First-principles data

1. iridium in Fm-3m, cubic, vacancy-assisted Ca migration, Ir-site substitutional–vacancy pair, vacancy also on the Ir site: r²SCAN (remark: not checked against measurements) migration barrier (in all three dimensions) 2.48 eV, top of the highest hop in which the guest moves (above the lowest guest-vacancy pair) 0.66 eV, solute-vacancy binding energy (positive if they attract) 0.36 eV
2. TaN in P-6m2, Ga migration by the interstitial mechanism: r²SCAN (remark: not checked against measurements) migration barrier (within the (001) plane) 2.90 eV, upper bound on the migration barrier (in all three dimensions) 4.28 eV, solution energy at the highest saddle (against bulk Ga) 13.50 eV, energy of the true interstitial above the lowest form, where it takes a host atom's site 1.02 eV, migration barrier as a true interstitial, never resting on a host atom's site 1.90 eV
3. boundary diffusion of interstitial F along the [1-10]-axis Σ3 (111) symmetric tilt grain boundary in CsCl-type RuAl: r²SCAN (remark: not checked against measurements) migration barrier (along [1-10]) 1.57 eV, migration barrier (along [11-2]) 1.57 eV, migration barrier in the easiest direction minus the bulk's 1.45 eV, migration barrier in the easiest direction minus the bulk's, plus the segregation energy -0.94 eV
4. β-silicon carbide, diffusion of interstitial S, path: the lowest for long-range travel, charge +2: r²SCAN (remark: not checked against measurements) migration barrier 2.48 eV, migration volume (positive if pressure raises the barrier) -2.8 Å³, slope of the migration barrier with tensile biaxial strain in the (001) plane (minimum over orientations) -76 meV/%, slope of the migration barrier with tensile biaxial strain in the (001) plane (maximum over orientations) 164 meV/%, slope of the migration barrier with tensile strain under uniaxial stress along [110] (minimum over orientations) -104 meV/%, slope of the migration barrier with tensile strain under uniaxial stress along [110] (maximum over orientations) 101 meV/%